Task: estimate the DFT (LDA) result for Hf5Ag in P4/mmm, no. 123.
Answer: density of states within about 0.2 eV of the Fermi energy 1.000 states/eV per atom

Task: estimate the r2SCAN+rVV10 result for TaCuAl in P-62m.
Answer: density of states within about 0.2 eV of the Fermi energy 0.457 states/eV per atom

Q: What does vdW-DF-cx give for AuInSe2 in R3m, no. 160 (on the lattice of TlInSe2)?
A: The density of states within about 0.2 eV of the Fermi energy is 0.350 states/eV per atom and the ⟨vF⟩ is 3.212 10⁵ m/s.

Task: estimate the TM result for ordered Ta0.5Nb0.5C in Pmmn, no. 59.
Answer: density of states within about 0.2 eV of the Fermi energy 0.321 states/eV per atom